{"compound": "β-Si3N4(0001) with 6.0 F and 6.0 NH per nm²", "system": "recoil ejection of NH from the surface, kick 25° from the outward normal at a random open azimuth to the group NH as a whole, which has 2 N-Si bonds to the surface and whose N lies 1.32 Å below the highest atom, 1.50 nm² cell at 0 K", "method": "DFT (r2SCAN)", "mean nitrogen-silicon bond length to the surface before the kick [angstrom]": 1.70, "N–H distance inside the group before the recoil kick [angstrom]": 1.02, "total Bader charge of the group before recoil [e]": -1.51, "Bader charge on the kicked N atom before the kick [e]": -1.98, "mean partial charge from Bader analysis on the silicon attached to it before momentum transfer [e]": 3.10}